First-principles data

Formula	Symmetry	Case	Functional	Result
Rb₂CdFCl₃	Immm, No. 71	-	DFT (r2SCAN)	unit cell dimension a 4.448 Å; lattice constant b 5.212 Å; cell length c 16.67 Å; mass density 3.512 g/cm^3; mean NN distance 2.697 Å; mean interatomic distance between rubidium and its 9 nearest neighbouring atoms 3.406 Å
Li₃YSc₂S₃Te₃	P31m, No. 157	-	DFT-PBEsol	effective mass of electrons 1.35 m₀
LaZnSi	P6̄m2, No. 187	+3% biaxial strain in the (0001) plane	DFT (LDA)	softest optical mode frequency at q = 0 (negative if unstable) 106.9 cm-1
ScSn₂NbO₆	Amm2, No. 38	-	DFT (r2SCAN)	mass density 5.575 g/cm^3; mean NN distance 1.986 Å; unit cell dimension a 7.957 Å; lattice constant b 5.900 Å; cell length c 5.980 Å; mean distance between the tin site and the 3 closest atoms 2.245 Å